Computed values

YNiBN (No. 129)
functional: DFT (PBE)
shear modulus: 102 GPa
Young's modulus: 258 GPa

HfZrCu2P2 (P-3m1)
functional: r2SCAN meta-GGA
shear modulus: 96 GPa
Young's modulus: 242 GPa

ZrSiSe (P4/nmm)
functional: r2SCAN meta-GGA
shear modulus: 59 GPa
Young's modulus: 143 GPa

Ba3Sn3O8(OH)2 (Pm)
functional: r2SCAN+rVV10
shear modulus: 66 GPa
Young's modulus: 167 GPa

BiCu₂O₄ (No. 88)
functional: r2SCAN+rVV10
shear modulus: 49 GPa
Young's modulus: 133 GPa

TiPdAs (P-62m)
functional: r2SCAN meta-GGA
shear modulus: 63 GPa
Young's modulus: 167 GPa

BaLaHg₄ (No. 191)
functional: r2SCAN meta-GGA
shear modulus: 13 GPa
Young's modulus: 36 GPa

YRh2Ga2 (I4/mmm)
functional: r2SCAN meta-GGA
shear modulus: 46 GPa
Young's modulus: 123 GPa

AgSbTe (Pnma)
functional: r2SCAN+rVV10
shear modulus: 9 GPa
Young's modulus: 26 GPa

BaMg₂IrH₈ (No. 164)
functional: r2SCAN meta-GGA
shear modulus: 33 GPa
Young's modulus: 82 GPa

Rb₂Zn(SeO₃)₂ (No. 166)
functional: r2SCAN+rVV10
shear modulus: 29 GPa
Young's modulus: 76 GPa

Ti₂MoSi₆ (No. 21)
functional: r2SCAN meta-GGA
shear modulus: 147 GPa
Young's modulus: 342 GPa

stannite CZTS
functional: r2SCAN meta-GGA
shear modulus: 32 GPa
Young's modulus: 84 GPa

Li₂(N₃)Cl (No. 11)
functional: DFT (PBE)
shear modulus: 5 GPa
Young's modulus: 12 GPa

TlLaHf₂S₆ (No. 26)
functional: r2SCAN+rVV10
shear modulus: 36.8 GPa
Young's modulus: 95.9 GPa

Ti₇In (No. 187)
functional: r2SCAN meta-GGA
shear modulus: 45 GPa
Young's modulus: 120 GPa